compound  system  functional  remark  reaction energy per H of filling the vacancy from H2 gas (negative if favourable) (charge 0 when empty and +1 when filled, Fermi level at the conduction band minimum) [eV]  reaction energy per H of filling the vacancy from H2 gas (negative if favourable) (charge +2 when empty and +1 when filled, Fermi level at the conduction band minimum) [eV]
H at an O vacancy site in amorphous In Zn oxide with In and Zn in the atomic ratio 1:3  site-averaged  HSE06 (relaxed in HSE06)  a learned potential made the glass; not checked against measurements  -0.60  -0.35